DFT results

Zn3Sc2O6 in R3m / GGA-PBEsol / density ρ: 4.757 g cm⁻³ / average distance from each atom to its closest neighbor: 1.981 angstrom / a-axis length: 3.327 angstrom / lattice parameter c: 41.75 angstrom / average Sc-site bond length (first coordination sphere): 2.087 angstrom
Ag2IBr in P4/mmm / r2SCAN meta-GGA / density ρ: 6.577 g cm⁻³ / average distance from each atom to its closest neighbor: 2.960 angstrom / a-axis length: 4.245 angstrom / lattice parameter c: 5.920 angstrom / mean bond length between the Ag site and its 6 nearest neighbours: 2.988 angstrom
In6AlSb5As2 in R3m / GGA-PBEsol / density ρ: 5.468 g cm⁻³ / average distance from each atom to its closest neighbor: 2.702 angstrom / a-axis length: 4.493 angstrom / lattice parameter c: 76.84 angstrom / mean bond length between the Sb site and its 4 nearest neighbours: 2.784 angstrom
GeHf2N4 in P2_1/m / GGA-PBE / density ρ: 7.645 g cm⁻³ / average distance from each atom to its closest neighbor: 1.965 angstrom / a-axis length: 8.025 angstrom / b-axis length: 3.396 angstrom / lattice parameter c: 8.702 angstrom / angle β between the conventional lattice vectors a and c: 117.2 °
Hf2Mo2N3 in R3m / GGA-PBEsol / density ρ: 11.70 g cm⁻³ / average distance from each atom to its closest neighbor: 2.162 angstrom / a-axis length: 3.065 angstrom / lattice parameter c: 30.93 angstrom / mean bond length between the Mo site and its 6 nearest neighbours: 2.180 angstrom
indium(III) antimonide in P6_3/mmc / r2SCAN meta-GGA / density ρ: 6.876 g cm⁻³ / average distance from each atom to its closest neighbor: 3.058 angstrom / a-axis length: 4.259 angstrom / lattice parameter c: 7.274 angstrom / min. NN distance for In: 3.058 angstrom [measured: InSb (F-43m): density = 5.775 g/cm³ (298 K)]
Ni8GeSi7 in R3 / GGA-PBE / density ρ: 6.521 g cm⁻³ / average distance from each atom to its closest neighbor: 2.377 angstrom / a-axis length: 6.417 angstrom / lattice parameter c: 15.83 angstrom / mean bond length between the Ni site and its 13 nearest neighbours: 2.605 angstrom
ordered ZnS0.5Se0.5 in R3m / GGA-PBE / density ρ: 4.603 g cm⁻³ / average distance from each atom to its closest neighbor: 2.388 angstrom
Fe9CoPd2 in P4/mmm / GGA-PBEsol / density ρ: 8.888 g cm⁻³ / average distance from each atom to its closest neighbor: 2.483 angstrom / a-axis length: 4.019 angstrom / lattice parameter c: 8.956 angstrom / mean bond length between the Co site and its 12 nearest neighbours: 2.573 angstrom
spinel Co3Se4 in Fd-3m / GGA-PBE / density ρ: 6.863 g cm⁻³ / average distance from each atom to its closest neighbor: 2.296 angstrom / a-axis length: 9.843 angstrom / mean bond length between the Se site and its 4 nearest neighbours: 2.357 angstrom [measured: density = 6.17 g/cm³ (bornhardtite)]
Ag2CdTiO4 in P-3m1 / GGA-PBEsol / density ρ: 6.794 g cm⁻³ / average distance from each atom to its closest neighbor: 2.031 angstrom / a-axis length: 3.134 angstrom / lattice parameter c: 12.64 angstrom / mean bond length between the Cd site and its 6 nearest neighbours: 2.222 angstrom
In2CN in P4/mmm / GGA-PBE / density ρ: 7.827 g cm⁻³ / average distance from each atom to its closest neighbor: 2.382 angstrom / a-axis length: 3.368 angstrom / lattice parameter c: 4.780 angstrom / mean bond length between the In site and its 6 nearest neighbours: 2.385 angstrom
SnWS3Se in P3m1 / rVV10 / density ρ: 5.987 g cm⁻³ / average distance from each atom to its closest neighbor: 2.557 angstrom / a-axis length: 3.574 angstrom / lattice parameter c: 11.98 angstrom / mean bond length between the W site and its 6 nearest neighbours: 2.500 angstrom
AlBN2 in P3m1 / r2SCAN meta-GGA / density ρ: 3.325 g cm⁻³ / average distance from each atom to its closest neighbor: 1.642 angstrom / a-axis length: 2.857 angstrom / lattice parameter c: 4.648 angstrom / mean bond length between the Al site and its 4 nearest neighbours: 1.818 angstrom
Sr2TiSnO6 in P4/mmm / GGA-PBEsol / density ρ: 5.774 g cm⁻³ / average distance from each atom to its closest neighbor: 2.120 angstrom / a-axis length: 3.984 angstrom / lattice parameter c: 7.933 angstrom / mean bond length between the Sr site and its 12 nearest neighbours: 2.813 angstrom
pyrite-type ruthenium disulphide in Pa-3, (001)-plane biaxial strain: -1.5% / r2SCAN meta-GGA / density ρ: 6.310 g cm⁻³ / average distance from each atom to its closest neighbor: 2.219 angstrom / shortest center-to-vertex distance in the S coordination polyhedron: 2.163 angstrom / first-shell S bond distance (max.): 2.357 angstrom / strain perpendicular to the (001) plane: 0.441 % [measured: unstrained RuS2 (C2 type, Pa-3): density = 6.14 g/cm³]
Li2NbBiO6 in R-3, (0001)-plane biaxial strain: +4.5% / GGA-PBE / density ρ: 5.689 g cm⁻³ / average distance from each atom to its closest neighbor: 2.033 angstrom / shortest center-to-vertex distance in the O coordination polyhedron: 2.007 angstrom / first-shell O bond distance (max.): 2.163 angstrom / strain perpendicular to the (0001) plane: -5.091 %
Zn2HfZrO6 in P4/mmm / GGA-PBE / density ρ: 5.954 g cm⁻³ / average distance from each atom to its closest neighbor: 2.189 angstrom / a-axis length: 4.098 angstrom / lattice parameter c: 8.244 angstrom / mean bond length between the Zn site and its 12 nearest neighbours: 2.908 angstrom
Ga2SbAs in P3m1 / GGA-PBEsol / density ρ: 5.446 g cm⁻³ / average distance from each atom to its closest neighbor: 2.520 angstrom / a-axis length: 4.157 angstrom / lattice parameter c: 13.70 angstrom / mean bond length between the Sb site and its 4 nearest neighbours: 2.605 angstrom
ordered AgInSe0.5Te1.5 in Pm, ordering with Pm symmetry, 50% of pairs unlike / GGA-PBEsol / density ρ: 5.957 g cm⁻³ / average distance from each atom to its closest neighbor: 2.684 angstrom / a-axis length: 7.653 angstrom / b-axis length: 9.010 angstrom / lattice parameter c: 7.786 angstrom / angle β between the conventional lattice vectors a and c: 109.6 °
ScBN2 in Pna21 / GGA-PBE / density ρ: 3.746 g cm⁻³ / average distance from each atom to its closest neighbor: 1.697 angstrom / a-axis length: 5.003 angstrom / b-axis length: 6.410 angstrom / lattice parameter c: 4.632 angstrom / mean bond length between the B site and its 4 nearest neighbours: 1.612 angstrom
Hf2WMoN4 in P4mm / GGA-PBE / density ρ: 13.15 g cm⁻³ / average distance from each atom to its closest neighbor: 2.189 angstrom / a-axis length: 3.099 angstrom / lattice parameter c: 9.111 angstrom / mean bond length between the W site and its 6 nearest neighbours: 2.212 angstrom
BeZrCTe in R3m / rev-vdW-DF2 / density ρ: 5.954 g cm⁻³ / average distance from each atom to its closest neighbor: 2.101 angstrom / a-axis length: 3.380 angstrom / lattice parameter c: 20.28 angstrom / average Zr-site bond length (first coordination sphere): 2.022 angstrom
ordered Ga0.75Al0.25Bi in R3m / GGA-PBEsol / density ρ: 6.994 g cm⁻³ / average distance from each atom to its closest neighbor: 2.742 angstrom / a-axis length: 4.484 angstrom / lattice parameter c: 43.86 angstrom / mean bond length between the Bi site and its 4 nearest neighbours: 2.744 angstrom
Sn2FeNbO6 in P4/mmm / GGA-PBE (remark: not the ground state) / density ρ: 6.294 g cm⁻³ / average distance from each atom to its closest neighbor: 2.116 angstrom / a-axis length: 3.970 angstrom / lattice parameter c: 8.073 angstrom / mean bond length between the Fe site and its 6 nearest neighbours: 2.003 angstrom
AlGa2N3 in P3m1 / DFT-LDA / density ρ: 5.353 g cm⁻³ / average distance from each atom to its closest neighbor: 1.904 angstrom / a-axis length: 3.131 angstrom / lattice parameter c: 15.24 angstrom / mean bond length between the Al site and its 4 nearest neighbours: 1.893 angstrom
Sn2S3Se in Cm, Cm order / PBE+D3(BJ) / density ρ: 4.918 g cm⁻³ / average distance from each atom to its closest neighbor: 2.603 angstrom
Si3Sn in P-4m2 / GGA-PBE / density ρ: 3.531 g cm⁻³ / average distance from each atom to its closest neighbor: 2.454 angstrom / a-axis length: 4.061 angstrom / lattice parameter c: 5.789 angstrom / mean bond length between the Sn site and its 4 nearest neighbours: 2.581 angstrom
MgNi2O4 in Fddd / GGA-PBE (remark: not the ground state) / density ρ: 4.778 g cm⁻³ / average distance from each atom to its closest neighbor: 1.926 angstrom / a-axis length: 8.018 angstrom / b-axis length: 8.073 angstrom / lattice parameter c: 8.836 angstrom / mean bond length between the Ni site and its 4 nearest neighbours: 1.917 angstrom
Zr3Se4Te2 in P-3m1 / rev-vdW-DF2 / density ρ: 5.841 g cm⁻³ / average distance from each atom to its closest neighbor: 2.760 angstrom / a-axis length: 3.809 angstrom / lattice parameter c: 19.11 angstrom / mean bond length between the Zr site and its 6 nearest neighbours: 2.761 angstrom
β-tin(IV) nitride / r2SCAN meta-GGA / density ρ: 5.859 g cm⁻³ / average distance from each atom to its closest neighbor: 2.032 angstrom / a-axis length: 8.857 angstrom / lattice parameter c: 3.439 angstrom / min. NN distance for Sn: 2.028 angstrom [measured: Sn3N4 (γ, spinel, Fd-3m): density = 7.42 g/cm³]
ordered Mg0.5Cd0.5S0.25Se0.25Te0.5 in Pmm2 / r2SCAN meta-GGA / density ρ: 4.450 g cm⁻³ / average distance from each atom to its closest neighbor: 2.612 angstrom / a-axis length: 4.396 angstrom / b-axis length: 8.840 angstrom / lattice parameter c: 6.142 angstrom / mean bond length between the Mg site and its 4 nearest neighbours: 2.657 angstrom